First-principles data

monoclinic HfO2 (P21/c), Lu on Hf's site next to interstitial Li, in its lowest form at each charge
functional: HSEsol
remark: the supercell may bias an open shell's anisotropy; not checked against measurements
slope of the formation energy with tensile biaxial strain in the (001) plane (charge +1, Fermi level at the valence band top): -147 meV/%
slope of the formation energy with tensile strain under uniaxial stress along [100] (charge +1, Fermi level at the valence band top): -58 meV/%